PZT 50/50 (Pb2ZrTiO6) [R3m, No. 160], iron atom occupying a titanium lattice site (FeTi) / HSE06 / distance from the Fe atom to its nearest neighbour, O (charge +1): 1.78 Å / displacement of the Fe atom from the lattice site (charge +1): 0.11 Å / distance from the Fe atom to its nearest neighbour, O (charge -1): 1.95 Å / displacement of the Fe atom from the lattice site (charge -1): 0.03 Å / distance from the Fe atom to its nearest neighbour, O (charge -4): 1.99 Å / displacement of the Fe atom from the lattice site (charge -4): 0.08 Å